Calculated properties

2H-YCuO2 (space group P63/mmc)
functional: PET-OMAD-S (machine-learned potential)
average lattice thermal conductivity at room temperature: 18.85 W m-1 K-1
in-plane (⊥ c) lattice thermal conductivity at room temperature: 15.95 W m-1 K-1
lattice thermal conductivity κ_L along c at room temperature: 24.66 W m-1 K-1
κ_l,avg (300 K, no isotope scattering): 19.05 W m-1 K-1

ordered Cd0.5Hg0.5S (space group P-4m2)
functional: GGA-PBEsol
remark: doubtful
average lattice thermal conductivity at room temperature: 2.050 W m-1 K-1
in-plane (⊥ c) lattice thermal conductivity at room temperature: 2.320 W m-1 K-1
lattice thermal conductivity κ_L along c at room temperature: 1.510 W m-1 K-1
κ_l,avg (300 K, no isotope scattering): 2.072 W m-1 K-1

zinc-blende beryllium telluride, at 1.5 gigapascals
functional: GGA-PBEsol
average lattice thermal conductivity at room temperature: 93.34 W m-1 K-1
κ_l,avg (300 K, no isotope scattering): 186.8 W m-1 K-1

zinc-blende GaAs (space group F-43m)
functional: GGA-PBEsol
average lattice thermal conductivity at room temperature: 35.71 W m-1 K-1
κ_l,avg (300 K, no isotope scattering): 36.46 W m-1 K-1
expt.: thermal conductivity 0.45 W/(cm K) (zincblende)